| formula | symmetry | system | theory | remark | result |
|---|---|---|---|---|---|
| ordered Hf₀.₅Zr₀.₅O₂ | Pc, no. 7 | Al atom occupying a Zr lattice site adjacent to a Ti atom occupying a Hf lattice site, polar orthorhombic phase, Hf and Zr in alternate (001) planes, charge -2, spin 1/2, about C1 symmetry, nucleus: Ti with 6 O at 2.02 to 2.20 Å, part of the defect and with the most spin | PBEsol on HSE06 geometries | transition-metal guests' couplings missed their lab check; much of the isotropic part may be the PAW potential's error; the orbital term is left out, and may be large | isotropic part of the ⁴⁷Ti hyperfine tensor 30.7 MHz |
| tetragonal STO | I4/mcm, no. 140 | Tc atom occupying a Ti lattice site, charge +2, spin 1/2, about C1 symmetry, nucleus: Ti with 6 O at 1.89 to 2.01 Å, 3.94 Å from the atom with the most spin | PBEsol on HSE06 geometries | hardly checked against measurements for such a metal; some of the distortion may be the host's own | isotropic part of the ⁴⁷Ti hyperfine tensor 1.22 MHz; A_dip(⁴⁷Ti) (A∥ = A_iso + 2A_dip) 0.28 MHz |
| rutile titania | - | Al atom occupying a Ti lattice site adjacent to a F atom occupying an O lattice site, charge -1, spin 1/2, about C1 symmetry, nucleus: Ti with 6 O at 1.98 to 2.04 Å, with the most spin | r2SCAN on HSE06 geometries | hardly checked against measurements for such a metal; much of the isotropic part may be the PAW potential's error; the orbital term is left out, and may be large; in a test radical the isotropic part was over 25% off the all-electron value | isotropic part of the ⁴⁷Ti hyperfine tensor 8.67 MHz |
| w-aluminum nitride | - | Ti atom occupying an Al lattice site adjacent to a Zr atom occupying an Al lattice site, charge +1, spin 1/2, about Cs symmetry, nucleus: Ti with 4 N at 1.94 to 2.07 Å, part of the defect and with the most spin | DD-PBE0 on HSE06 geometries | transition-metal guests' couplings missed their lab check; much of the isotropic part may be the PAW potential's error; the orbital term is left out, and may be large | isotropic part of the ⁴⁷Ti hyperfine tensor 34.7 MHz |
| β-silicon nitride | P6₃/m, no. 176 | Si-on-N antisite defect adjacent to a Ti atom occupying a Si lattice site, charge +3, spin 1, on the N site with 3 Si at a mean 1.74 Å, about Cs symmetry, nucleus: Ti with 6 N at 2.47 to 2.61 Å and 3 Si at 2.71 to 2.80 Å, part of the defect and with the most spin | r2SCAN on HSE06 geometries | transition-metal guests' couplings missed their lab check; much of the isotropic part may be the PAW potential's error; the orbital term is left out, and may be large; in a test radical the isotropic part was over 25% off the all-electron value | isotropic part of the ⁴⁷Ti hyperfine tensor -2.98 MHz |
| β-Ga2O3 | C2/m | Li on Ga's site next to Ti on Ga's site, charge +1, spin 1, on the Ga site with 4 O at a mean 1.84 Å and the Ga site with 6 O at a mean 2.00 Å, about C1 symmetry, nucleus: Ti with 6 O at 1.75 to 2.21 Å, part of the defect, 4.55 Å from the atom with the most spin | r2SCAN on HSE06 geometries | transition-metal guests' couplings missed their lab check; in a test radical the isotropic part was over 25% off the all-electron value | isotropic part of the ⁴⁷Ti hyperfine tensor -0.01 MHz; A_dip(⁴⁷Ti) (A∥ = A_iso + 2A_dip) -0.06 MHz |
| zinc-blende gallium(III) arsenide | F4̄3m, no. 216 | Ti interstitial, charge +1, spin 3/2, about Td symmetry, nucleus: Ti with 4 Ga at 2.63 Å and 6 As at 2.85 Å, part of the defect and with the most spin | DD-PBE0 on HSE06 geometries | transition-metal guests' couplings missed their lab check; much of the isotropic part may be the PAW potential's error; the orbital term is left out, and may be large | isotropic part of the ⁴⁷Ti hyperfine tensor 17.0 MHz |
| orthorhombic hafnia | Pca2₁, no. 29 | Ti atom occupying a Hf lattice site adjacent to interstitial O, charge +1, spin 1/2, about C1 symmetry, nucleus: Ti with 8 O at 1.91 to 2.70 Å, part of the defect, 2.16 Å from the atom with the most spin | PBEsol on HSE06 geometries | transition-metal guests' couplings missed their lab check; this charge is never the stable one; the electron may be partly the host's own | isotropic part of the ⁴⁷Ti hyperfine tensor 1.56 MHz; A_dip(⁴⁷Ti) (A∥ = A_iso + 2A_dip) 0.27 MHz |
| hafnon (hafnium orthosilicate) | - | Ti atom occupying a Hf lattice site adjacent to a vacancy on the O sublattice, charge -1, spin 1/2, about Cs symmetry, nucleus: Ti with 7 O at 2.11 to 2.27 Å, part of the defect and with the most spin | DD-PBE0 on HSE06 geometries | transition-metal guests' couplings missed their lab check; much of the isotropic part may be the PAW potential's error; the orbital term is left out, and may be large | isotropic part of the ⁴⁷Ti hyperfine tensor 46.8 MHz |
| cubic boron nitride | - | Ti atom occupying a B lattice site, charge -1, spin 1, about Td symmetry, nucleus: Ti with 4 N at 1.89 Å, part of the defect and with the most spin | HSE | transition-metal guests' couplings missed their lab check; much of the isotropic part may be the PAW potential's error; the orbital term is left out, and may be large | isotropic part of the ⁴⁷Ti hyperfine tensor 31.4 MHz |